DFT results

## solid La₂O₃ (space group P-3m1), etch reaction 1/2 La2O3(s) + 3 HCl(g) + TMEDA(g) → LaCl3(TMEDA)(g) + 1.5 H2O(g) (TMEDA = tetramethylethylenediamine)
ωB97M-V//r²SCAN+rVV10 results
remark: only r2SCAN+rVV10 has a lab check's verdict
overall reaction energy per atom removed: -1.66 eV

## amorphous HfF4, reaction Hf* + 4 F* + 3 HNMe2(g) → Hf vacancy + HfF(NMe2)3(g) + 3 HF(g) at a top Hf atom (originally bonded to 6 F), 1.39 nm² cell
HSE06-D3(BJ)//r²SCAN+rVV10 results
remark: r2SCAN+rVV10 missed its lab check on which materials etch; one site of one small amorphous model
overall reaction energy per atom removed: 5.99 eV

## (100) surface of HfF₄, reaction Hf* + 4 F* + 3 NH3(g) → Hf vacancy + HfF(NH2)3(g) + 3 HF(g) at a top Hf atom (originally bonded to 6 F), A = 1.52 nm² per surface cell
RPBE//r²SCAN+rVV10 results
remark: r2SCAN+rVV10 missed its lab check on which materials etch
overall reaction energy per atom removed: 4.47 eV

## (001) surface of SnF₄, reaction Sn* + 4 F* + 3 SiH4(g) → Sn vacancy + SnH3F(g) + 3 SiH3F(g) at a top Sn atom (originally bonded to 6 F), A = 1.65 nm² per surface cell
ωB97M-V//r²SCAN+rVV10 results
remark: r2SCAN+rVV10 missed its lab check on which materials etch
overall reaction energy per atom removed: 1.71 eV

## solid CuCl₂ (space group C2/m), etch reaction CuCl2(s) + H2O(g) → CuCl(OH)(g) + HCl(g)
HSE06-D3(BJ)//r²SCAN+rVV10 results
remark: only r2SCAN+rVV10 has a lab check's verdict
overall reaction energy per atom removed: 2.93 eV

## β-ZrF₄(100) carrying one extra ZrF₄ formula unit, reaction Zr* + 4 F* + 4 H2O(g) → Zr(OH)4(g) + 4 HF(g) at the added Zr atom (originally bonded to 6 F), A = 1.54 nm² per surface cell
ωB97M-V//r²SCAN+rVV10 results
remark: r2SCAN+rVV10 missed its lab check on which materials etch
overall reaction energy per atom removed: 4.28 eV

## (101) surface of ZnF₂, reaction Zn* + 2 F* + Hacac(g) → Zn vacancy + ZnF(acac)(g) + HF(g) at a top Zn atom (originally bonded to 5 F), A = 1.32 nm² per surface cell
r²SCAN+rVV10 results
remark: this method missed its lab check on which materials etch
overall reaction energy per atom removed: 3.18 eV

## bulk Ni (space group Fm-3m), etch reaction Ni(s) + 2 HCl(g) + 2 PMe3(g) → NiCl2(PMe3)2(g) + H2(g)
RPBE//r²SCAN+rVV10 results
remark: only r2SCAN+rVV10 has a lab check's verdict; another spin state is close in energy
overall reaction energy per atom removed: -1.49 eV

## solid AlF₃ (space group R-3c), etch reaction AlF3(s) + Htfac(g) → AlF2(tfac)(g) + HF(g) (tfac = trifluoroacetylacetonate)
RPBE//r²SCAN+rVV10 results
remark: only r2SCAN+rVV10 has a lab check's verdict
overall reaction energy per atom removed: 1.08 eV

## (101̄0) surface of LaCl₃, reaction La* + 3 Cl* + 2 H2O(g) → La vacancy + LaCl(OH)2(g) + 2 HCl(g) at a top La atom (originally bonded to 8 Cl), A = 1.96 nm² per surface cell
r²SCAN+rVV10 results
remark: this method missed its lab check on which materials etch
overall reaction energy per atom removed: 6.15 eV

## fluorinated MgO(111), with 13.1 F per nm², reaction Mg* + 2 F* + HCl(g) → Mg vacancy + MgFCl(g) + HF(g) at a top Mg atom (originally bonded to 3 O and 3 F), A = 1.22 nm² per surface cell
rev-vdW-DF2//r²SCAN+rVV10 results
remark: r2SCAN+rVV10 missed its lab check on which materials etch
overall reaction energy per atom removed: 6.15 eV

## solid LaF₃ (space group P-3c1), etch reaction LaF3(s) + 2 PEt3(g) → LaF3(PEt3)2(g)
HSE06-D3(BJ)//r²SCAN+rVV10 results
remark: only r2SCAN+rVV10 has a lab check's verdict
overall reaction energy per atom removed: 2.54 eV